DFT results

- surface-fluorinated monoclinic HfO₂(1̄11) (F coverage: 18.3 atoms/nm²), reaction HfH* + F* + SiH4(g) → HfH2* + SiH3F(g) at a top Hf atom (originally bonded to 6 F; already out on the surface, 6.3 Å from its lattice site), on a reconstructed surface, cell area 1.31 nm²: RPBE//r2SCAN+rVV10 (remark: not checked against measurements; includes a rearrangement of the surface; the surface has many rebuilt forms, and lower ones may exist; the surface is metastable, as it has a lower form) reaction energy of the ligand's uptake 1.39 eV